Calculated properties

TiCuTeO6 (C2/c)
functional: r²SCAN
C44: 26.9 GPa
C55: 34.0 GPa
C66: 72.7 GPa
C15: -4.2 GPa
C25: 2.1 GPa
C35: 8.4 GPa

C5H4CuN2O4 (P21/c)
functional: r2SCAN+rVV10
C46: -3.7 GPa

SnGe2O6 (C2/c)
functional: r²SCAN
C46: -2.6 GPa

ZrCu2Sr2Se5 (C2/m)
functional: r²SCAN
C11: 79.9 GPa
C12: 34.9 GPa
C13: 40.9 GPa
C22: 120 GPa
C23: 25.8 GPa
C33: 72.5 GPa

Pt5Sc4Y (P4/mmm)
functional: r²SCAN
C11: 201 GPa
C12: 120 GPa
C13: 106 GPa
C33: 231 GPa
C44: 45.0 GPa
C66: 54.6 GPa

Ca4FeO5 (C2/m)
functional: r2SCAN+U
C46: -5.0 GPa

ScP3O9 (Cc)
functional: r²SCAN
C46: 5.0 GPa

Co3Fe5 (Cmmm)
functional: r²SCAN
C11: 317 GPa
C12: 145 GPa
C13: 144 GPa
C22: 382 GPa
C23: 82.5 GPa
C33: 387 GPa

y-Y2Si2O7
functional: r²SCAN
C11: 180 GPa
C12: 109 GPa
C13: 83.7 GPa
C22: 201 GPa
C23: 68.5 GPa
C33: 229 GPa

W2Ta4Ti5 (P-1)
functional: r²SCAN
C24: -0.4 GPa
C25: -0.9 GPa
C26: -0.5 GPa
C34: 5.4 GPa
C35: 0.4 GPa
C36: 8.5 GPa

Sn12InPt4 (Im-3)
functional: r²SCAN
C11: 126 GPa
C12: 58.6 GPa
C44: 9.7 GPa

PtBaS2 (Cmcm)
functional: r2SCAN+rVV10
C11: 87.5 GPa
C12: 35.0 GPa
C13: 23.4 GPa
C22: 96.8 GPa
C23: 27.4 GPa
C33: 75.2 GPa

NaAlH3BP2O10 (C2/c)
functional: r²SCAN
C44: 72.4 GPa
C55: 50.7 GPa
C66: 63.9 GPa
C15: 9.8 GPa
C25: -27.2 GPa
C35: -20.8 GPa

Y13Mg2 (P-1)
functional: r²SCAN
C45: 2.5 GPa
C46: 5.5 GPa
C56: 0.1 GPa

IrRh3Ca2Si4 (P-4m2)
functional: r²SCAN
C11: 208 GPa
C12: 124 GPa
C13: 117 GPa
C33: 184 GPa
C44: 48.4 GPa
C66: 70.9 GPa

CaBeB2O5 (P21/c)
functional: r²SCAN
C11: 309 GPa
C12: 74.1 GPa
C13: 41.8 GPa
C22: 90.0 GPa
C23: 1.5 GPa
C33: 137 GPa